First-principles data

compound & space group & system & method & remark & E_form [eV per atom] & lab value \\
\hline
O2 Sn1 Zn1 & R3m & - & r²SCAN+rVV10 & doubtful: it includes the strain energy of another functional's geometry & -1.27 & - \\
ordered Sc0.5In0.5N & R-3m & - & PET-OMat-S (machine-learned potential) & - & -0.82 & - \\
Hf1 Mg2 O6 Sn1 & P4/mmm & - & WC & doubtful: it includes the strain energy of another functional's geometry & -2.10 & - \\
C2 Si1 Ti1 & P6_3mc & - & revTPSS & doubtful: it includes the strain energy of another functional's geometry & -0.17 & - \\
N3 Nb2 Si1 & P-3m1 & - & DFT-PBE & - & -0.67 & - \\
Co5 Cu1 & P-6m2 & - & DFT-PBE & - & 0.04 & - \\
KLaRu2O6 & P4/mmm & - & DFT (LDA) & doubtful: it includes the strain energy of another functional's geometry & -2.10 & - \\
Na7Co3V2O12 & C2 & - & PBE+U & - & -1.80 & - \\
As2IrCoO6 & P4mm & - & DFT (LDA) & doubtful: it includes the strain energy of another functional's geometry & -0.90 & - \\
Ag2 Hg1 & P6_3/mmc & - & PET-OMAD-S (machine-learned potential) & - & 0.04 & - \\
Sc2Ge2Se5 & P-3m1 & - & r²SCAN+rVV10 & - & -1.12 & - \\
Ag1 Au1 Sb4 Sm2 & P-4m2 & - & DFT-PBEsol & not the ground state & -0.69 & - \\
Al1 Ta3 & Pm-3n & - & rVV10 & - & -0.10 & Al1 Ta3 (phase not stated): formation enthalpy = -37.2 kJ/mol, or -0.0964 eV/atom (298 K, Knudsen effusion mass spectrometry) \\
Cr1 Nb1 S4 & Cmmm & - & DFT (LDA) & - & -0.94 & - \\
cubic lead zirconate & - & started as Pm-3m & DFT-PBEsol & doubtful: it includes the strain energy of another functional's geometry & -2.50 & - \\
Mo1 S1 Se3 Sn1 & P3m1 & - & rev-vdW-DF2 & - & -0.33 & - \\
Pd2SeTe & P-6m2 & - & DFT-PBE & - & -0.30 & - \\
Pt1 S2 Se2 Ti1 & P2/m & - & DFT-PBEsol & doubtful: it includes the strain energy of another functional's geometry & -0.74 & - \\
Al1 I2 Pb2 Pd3 & Imm2 & - & r²SCAN+rVV10 & doubtful: it includes the strain energy of another functional's geometry & -0.35 & - \\
quaternary Heusler MnCoNiSn & - & - & DFT (r2SCAN) & doubtful: it includes the strain energy of another functional's geometry & -0.24 & - \\
ordered Mg0.5Hg0.5Se & R3m & - & MACE-MPA-0 (machine-learned potential) & - & -0.73 & - \\
ordered Hf0.5Zr0.5Se2 & Pc & - & SevenNet-0 (machine-learned potential) & - & -1.21 & - \\
Na1 O4 Zn1 & P2/m & - & SevenNet-l3i5 (machine-learned potential) & - & -0.75 & - \\
ordered Sn0.5Si0.5Se2 & F-43m & - & revPBE & - & 0.19 & - \\